{"formula": "first transition state in the aqueous cleavage of the Si-O bond of Si(OSiH3)(OH)F-OSiH3 (a cluster model of SiO2) by HF with HCl", "case": "3 further explicit waters, etchant at 1 mol/L, its parts already together, associative path; at this point: Si-F forms and H transfer", "xc": "ωB97M-V/SMD//B3LYP-D4", "Wiberg bond order between the central Si and the leaving O": 0.75, "net atomic charge of the silicon centre from intrinsic atomic orbitals [e]": 1.99, "leaving O atom charge (IAO) [e]": -1.01, "Wiberg bond order of the Si–F bond being formed": 0.15}
{"formula": "the gas-phase ligand exchange WH3(O)F + AlH3 → WH4(O) + AlH2F", "xc": "collision-limit rate theory on PBE0-D3(BJ)//ωB97X-D3(BJ)", "remark": "not checked against measurements; no saddle was found, and the real rate may be far lower; the pair may be trapped as a complex", "base-10 logarithm of an upper limit to the limiting high-pressure rate constant k∞ in cm³ molecule⁻¹ s⁻¹ at 100 °C": -10.3, "base-10 logarithm of an upper limit to the limiting high-pressure rate constant k∞ in cm³ molecule⁻¹ s⁻¹ at 200 °C": -9.9, "base-10 logarithm of an upper limit to the limiting high-pressure rate constant k∞ in cm³ molecule⁻¹ s⁻¹ at 300 °C": -9.7, "base-10 logarithm of an upper limit to the limiting high-pressure rate constant k∞ in cm³ molecule⁻¹ s⁻¹ at 400 °C": -9.6}
{"formula": "hydroxylated monoclinic ZrO2(-111) surface (4.5 bridging OH/nm²)", "case": "surface Zr atom (bonded to 6 O, and to O of the adsorbate; 1.5 Å below the adsorbate-free surface's top heavy atom; one of 2 alike) beside reacted 2,2,6,6-tetramethyl-3,5-heptanedione (enol) (split into C11H19O2 (on Zr) and H (on O)), coverage 0.56 per nm²", "xc": "HSE06 ΔSCF on r2SCAN+rVV10 geometries", "remark": "its lab check passed, but had no case like this; other products may be lower; less sure for a transition metal in a compound", "XPS chemical shift of Zr 3d5/2 from the substrate component [eV]": 0.03}
{"formula": "V_O + H near the interface of o-Hf0.5Zr0.5O2(100) on amorphous SiO2", "case": "0.6 Å into the amorphous SiO2 from interface 1", "xc": "DFT-HSE06", "remark": "one site in one model; the passivant doesn't stay bonded at the defect; this method missed its lab check", "A_iso(1H) of the atom with the highest spin population, q = 0 [MHz]": 1419.9}
{"formula": "cleavage of CH3CH2C* into CH3CHC* and H* on the Al/Cu-terminated (101) surface of θ-phase CuAl2", "xc": "harmonic transition-state theory on RPBE//rev-vdW-DF2", "log10(k1/s⁻¹), forward step, T = 200 °C": 1.8, "log10(k1/s⁻¹), forward step, T = 300 °C": 3.7, "log10(k1/s⁻¹), forward step, T = 400 °C": 5.1, "log₁₀(k_−1/s⁻¹), reverse step, per site with θ = 1 for each reacting adsorbate, T = 300 °C": 3.3}
{"formula": "reaction O3* → O2* + O* on Ru(10-15) precovered with 1.2 DMPD per nm²", "case": "1.69 nm² cell, dmpd: 2,4-dimethylpentadienyl", "xc": "harmonic transition-state theory on RPBE//rev-vdW-DF2", "remark": "no saddle was found on the path", "log10 of the probability of reaction per impinging gas molecule at 300 °C, provided the layer does not block it": 0.0}
{"formula": "Si-I", "case": "N–O complex (N(i)–O(i)), net spin 0 μB at charge +1 and 1 μB at charge 0", "xc": "DD-r2SCAN", "remark": "one charge is never the lowest (negative U); one vibration describes it poorly; the carrier changes its orbital on the way; such barriers missed their lab check, and real ones can be far lower", "classical hole capture barrier at charge 0 from the configuration coordinate diagram [eV]": 0.29}
{"formula": "wurtzite AlN", "sg": "P63mc", "case": "Au on Al's site, net spin 2 μB at charge +2 and 3 μB at charge +1", "xc": "r2SCAN + one-dimensional multiphonon theory with HSE06 coupling", "remark": "one charge would lose its carrier to a band; such values missed their lab check badly, and real capture can be far faster", "direct NMP hole capture cross section, 300 K, charge state +1 [cm²]": 1.5e-23}
{"formula": "gaseous NbF5(NCMe)", "case": "name: (acetonitrile)pentafluoroniobium", "xc": "binary-encounter-Bethe (BEB) theory on G0W0 levels//ωB97X-D3(BJ)", "remark": "not checked against measurements", "total electron-impact ionization cross section Q_ion(200 eV) [Å²]": 14.1, "total electron-impact ionization cross section Q_ion(500 eV) [Å²]": 9.12, "total electron-impact ionization cross section Q_ion(1000 eV) [Å²]": 5.75}
{"formula": "pristine palladium (111) substrate", "case": "C atom (bonded to 3 H and N; one of 4 alike) of intact adsorbed SiMe2(NMe2)2, coverage 0.95 per nm²", "xc": "r2SCAN ΔSCF on r2SCAN+rVV10 geometries", "remark": "its lab check passed, but had no case like this", "C 1s BE (vs. EF, one-point calibration to experiment) [eV]": 285.47}
{"formula": "Si3H8* → SiH3SiH2* + SiH3* over CoSi(100) terminated by Co and Si, CO precoverage 3.4 nm⁻²", "case": "1.17 nm² cell", "xc": "harmonic transition-state theory on RPBE//rev-vdW-DF2", "remark": "the barrier may be too low, as DFT didn't follow the whole path", "log₁₀(k_−1/s⁻¹), reverse step, per site with θ = 1 for each reacting adsorbate, T = 300 °C": -4.2, "log10 of the probability of reaction per impinging gas molecule at 300 °C, provided the layer does not block it": -3.1}
{"formula": "hexagonal GaN", "case": "Be–Mg complex (Be(Ga)–Mg(Ga)), net spin 1 μB at charge -1 and 0 μB at charge -2", "xc": "HSE06 + one-dimensional multiphonon theory", "remark": "the pair isn't bound at some charges; other routes probably dominate; such values missed their lab check badly, and real capture can be far faster", "electron-capture cross section of the -1 charge state at room temperature, direct multiphonon process [cm²]": 1.3e-24, "electron-capture cross section of the -1 charge state at 450 K, direct multiphonon process [cm²]": 2.6e-23, "electron capture coefficient Cn at room temperature by direct multiphonon capture, initial charge state -1 [cm³/s]": 3.5e-17}
{"formula": "Al(CH3)2 adsorbed on Al-terminated γ-TiAl(110) precovered with 10.2 CH3 per nm²", "case": "1.37 nm² cell", "xc": "rev-vdW-DF2", "remark": "this method missed its lab check on clean surfaces; the surface itself rearranges; a bond is so stretched that an adsorbate may be little more than its pieces; the layer rearranges into a higher form than its reference, and a lower one may exist; an adsorbed state may be short-lived; the layer has a lower arrangement that the search missed; may include a further rebuilding of the surface", "E_f [reference phases: Al(s), CH4(g), H2(g)] [eV]": 1.92, "shift in adsorption energy vs. the clean surface (positive if weaker) [eV]": 1.37}
{"formula": "β-Si3N4(0001) functionalized with NH2 at 6.0/nm² and NH at 6.0/nm²", "case": "band of the skeletal bend at C bonded to three C and Ru (2 modes per cell) at the reacting site after the step Ru(dmbd)(CO)3 → Ru(dmbd)(CO)2* + CO (dmbd = 2,3-dimethylbutadiene), 1.5 nm² cell", "xc": "r2SCAN+rVV10", "remark": "such values missed their lab check in r2SCAN+rVV10; the product may have lower forms", "lowest harmonic normal-mode frequency within the band [cm^-1]": 423, "ω_harm (highest mode of the band) [cm^-1]": 453}
{"formula": "unsupported 6-cation-layer HfO2 (101) slab cleaved from the tetragonal P42/nmc phase", "case": "indexed on a 3.6 × 3.6 × 5.2 Å cell, with 2 H2O taken up on each face, doped with 1 La for Hf and 1 interstitial H per 45 Å² cell, dopants in the outermost cation layer at the face with the lower vacuum level before doping", "xc": "one-shot HSE06 on r2SCAN+rVV10 orbitals and geometries", "remark": "the same calculation in r2SCAN+rVV10 missed its lab check; includes the doped film's leaving its phase", "segregation energy relative to the film center (negative if favorable) [eV per La]": -1.836}
{"formula": "α-cristobalite SiO2(101) with 4.9 single silanols per nm²", "case": "band of the Hf-Cl stretch of Cl bonded to Hf (one mode per cell) at the reacting site after the step La-O-H* + HfCl4 → La-O-HfCl3* + HCl (earlier: LaCp3 binds at O-H and loses Cp as CpH, then H2O replaces the grafted group's Cp with OH, releasing CpH (twice)), 1.6 nm² cell", "xc": "rev-vdW-DF2", "remark": "the product may have lower forms", "avg. bond length (stretching bonds) [Å]": 2.369}
{"formula": "gas-phase proton-transfer reaction ScBr2I + HI → ScBrI2 + HBr", "xc": "ωB97X-D3(BJ)", "reacting Sc-Br bond length in reactant 1 [Å]": 2.41, "Mayer bond index for the Sc-Br bond that reacts in the first reactant": 1.12, "Sc partial charge in the first reactant (Hirshfeld scheme) [e]": 0.55, "length of the reacting H–I bond in the second reactant [Å]": 1.61, "BO_Mayer(H–I) of the reacting bond in reactant 2": 0.99}
{"formula": "a 6-atom Au cluster on bare InP(110)", "case": "unreacted with the surface", "xc": "rev-vdW-DF2", "remark": "the same calculation in r2SCAN+rVV10 missed its lab check; rests on an intact structure that is metastable against reacting with the surface; the flat form isn't level", "relative energy of the upright or heaped isomer with respect to the flat-lying isomer [eV]": 0.16}
{"formula": "the aqueous cleavage of the Zr-O bond of Zr(OH)3-OZr(OH)3 (a cluster model of ZrO2) by HF", "case": "4 further explicit waters, etchant at 1 mol/L, a path on which the metal first binds the new group", "xc": "ωB97M-V/SMD//B3LYP-D4", "remark": "this method missed its lab check; the metal has fewer neighbors than in many solids, so may react far more easily than its film; the metal may hold too few waters; ωB97M-V's barriers on metals are below measured ones; forms with a further bridge, which can be much lower, were left out", "largest free energy barrier at 25 °C measured from the reactants or any preceding minimum [kJ mol⁻¹]": 55.9, "log10 of the reaction rate per bond in 1/s from the Eyring equation at 25 °C with 1 M etchant": 3.0}
{"formula": "the reaction cyclo[C(CF3)CHC(CF3)OSiO]* → SiOC(CF3)(CHC(CF3)(O))* on Ir(111)", "xc": "r2SCAN+rVV10//rev-vdW-DF2", "remark": "the same calculation in rev-vdW-DF2 missed its lab check", "activation energy from the adsorbed reactant [eV]": 0.48}
{"formula": "Mo diffusion along the Σ9 (114)[1-10] symmetric tilt grain boundary in bcc W", "xc": "DFT-r2SCAN", "remark": "this method missed its lab check", "energy penalty for substitutional occupancy by Mo relative to its most stable state there [eV]": 0.00, "relative energy of the substitutional Mo–vacancy pair on W sites, referenced to the most stable Mo state there [eV]": 2.18, "energy of interstitial or interstitialcy Mo above the most favourable Mo configuration there [eV]": 1.90}
{"formula": "otherwise H-covered Ge(001)-2×1, with its top layer of Si", "case": "reaction Cl* + H* → HCl(g) (recombinative desorption) at the two atoms of one dimer (Si-Cl and Si-H), 2.56 nm² cell", "xc": "RPBE//r2SCAN+rVV10", "remark": "r2SCAN+rVV10 missed its lab check on barriers; no saddle was found", "activation energy [eV]": 2.43}
{"formula": "adsorbed SiCl2CH3 on the Mo–Si-terminated t-MoSi2(110) surface (t = tetragonal)", "xc": "optB88-vdW//rev-vdW-DF2", "remark": "the same calculation in rev-vdW-DF2 missed its lab check", "ΔEf [CH4(g)/SiH4(g)/HCl(g)/H2(g) reference] [eV]": -2.98}
{"formula": "cubic Y2O3", "case": "Ge–H complex (Ge(Y)–H(i)), charge +2, C1 symmetry, local vibrational mode: the highest of 3 found about its light atoms, mainly a stretch of O-H", "xc": "DFT-r2SCAN", "remark": "rough, as the stretch pulls hard on its neighbours", "H→D isotope shift of the defect's harmonic vibrational frequency [cm^-1]": -900.2, "harmonic H/D frequency ratio with the defect's H replaced by D": 1.374, "harmonic wavenumber shift Δν for ¹⁸O-for-¹⁶O substitution at one oxygen atom 0.99 Å from the defect's hydrogen [cm^-1]": -10.6}